Simulation summary

Si(111) with one H on each top Si atom, etch step F2(g) → F (on its neighbour Si and a further Si) + F (on the site's own Si), with the surface's Si-Si parted (the first reaction of F2 near the Si-Si back bond of (*Si)3SiH), simulation cell with a 1.15 nm² cross-section parallel to the surface by r2SCAN+rVV10 → zero-point correction to ΔEr, infinitely separated reactants to product 0.06 eV